We ran r²SCAN+rVV10 + transition-state theory with a kT/h prefactor on a Si dangling-bond trap with three C back-bonds near the nitridated SiO2/4H-SiC interface on the polar faces (0.7 Å into the 4H-SiC from interface 1, the Si face, (0001), of 4H-SiC against nitrided SiO2, total charge 0, reaction: Si-H + NH3 → Si-NH2 + H2) (remark: one path at one site in one model; an end point may not be fully relaxed; not checked against measurements) and found that its log10(k_forward [s⁻¹]), ZPE included, at 125 °C is 8.1 and its log10(k_forward [s⁻¹]), ZPE included, at 400 °C is 10.3.
We ran r²SCAN + transition-state theory with a kT/h prefactor on trivalent Si center back-bonded to two Si atoms and one O atom near the Si(001)/HfSiO4 interface (0.6 Å into the Si from interface 2, the lower (001) face of Si against HfSiO4, total charge 0, reaction: Si-F + H2O → Si-OH + HF) (remark: one path at one site in one model; not checked against measurements) and found that its log10(k_forward [s⁻¹]), ZPE included, at 125 °C is -10.5, its log10(k_forward [s⁻¹]), ZPE included, at 400 °C is -0.7, its log10 of the ZPE-corrected reverse rate constant in s⁻¹ at 125 °C is 0.6 and its log10 of the ZPE-corrected reverse rate constant in s⁻¹ at 400 °C is 5.9.
When V_O near the SiO2/Si(001) interface (0.1 Å into the Si from interface 1, total charge 0, reaction: Si-Si + HF → Si-F + H-Si) is calculated with HISS + transition-state theory with a kT/h prefactor (remark: one path at one site in one model; not checked against measurements), the log10(k_forward [s⁻¹]), ZPE included, at 125 °C is -6.3, the log10(k_forward [s⁻¹]), ZPE included, at 400 °C is 1.8, the log10 of the ZPE-corrected reverse rate constant in s⁻¹ at 125 °C is -14.2 and the log10 of the ZPE-corrected reverse rate constant in s⁻¹ at 400 °C is -2.9.